Computed values

formula, functional, remark, bond dissociation energy at 0 K [eV]
gas-phase dissociation SnMe2Et → SnMe2 + C2H5, PBE0-D3(BJ)//ωB97X-D3(BJ), not checked against measurements, 1.48
gas-phase dissociation AsH2(NEt2) → AsH2 + NEt2, CCSD(T)//ωB97X-D3(BJ), not checked against measurements, 2.24
gas-phase dissociation Nb(NtBu)H → Nb(NtBu) + H, r2SCAN-D4//ωB97X-D3(BJ), not checked against measurements, 2.76
gas-phase dissociation Mo(NtBu)(NMe2)2 → Mo(NMe2)2 + NtBu, ωB97M-V//ωB97X-D3(BJ), not checked against measurements; a ground state's spin is unsure, 4.61
the gas-phase dissociation Ta(NH2)4 → Ta(NH2)3 + NH2, r2SCAN-D4//ωB97X-D3(BJ), not checked against measurements, 3.93
gas-phase dissociation WF5(NHtBu) → WF4(NHtBu) + F, ωB97M-V//ωB97X-D3(BJ), not checked against measurements, 4.26
gas-phase dissociation AlCl(NEtMe) → Al(NEtMe) + Cl, CCSD(T)//ωB97X-D3(BJ), not checked against measurements, 3.29
gas-phase dissociation Ir(OMe)3 → Ir(OMe)2 + OCH3, CCSD(T)//ωB97X-D3(BJ), not checked against measurements; a ground state's spin is unsure, 2.80
PBr2 → PBr + Br (gas phase), B2GP-PLYP-D3(BJ)//ωB97X-D3(BJ), not checked against measurements, 2.63
gas-phase dissociation AsH2(NHtBu) → AsH(NHtBu) + H, B2GP-PLYP-D3(BJ)//ωB97X-D3(BJ), not checked against measurements, 2.75
unimolecular gas-phase decomposition of ZrCl2(OH) to ZrCl2 + OH, r2SCAN-D4//ωB97X-D3(BJ), not checked against measurements, 5.59
the gas-phase dissociation LaF3 → LaF2 + F, PBE0-D3(BJ)//ωB97X-D3(BJ), not checked against measurements, 6.51
the gas-phase dissociation SnMe(OH)3 → SnMe(OH)2 + OH, ωB97M-V//ωB97X-D3(BJ), not checked against measurements, 3.91
the gas-phase dissociation Ru(EtCp)Et(CO) → Ru(EtCp)(CO) + C2H5, B2GP-PLYP-D3(BJ)//ωB97X-D3(BJ), not checked against measurements, 3.16
AsH2Cl → AsHCl + H (gas phase), CCSD(T)//ωB97X-D3(BJ), not checked against measurements, 2.95
RuCl2(CO) → RuCl(CO) + Cl (gas phase), PBE0-D3(BJ)//ωB97X-D3(BJ), not checked against measurements; a ground state's spin is unsure, 3.43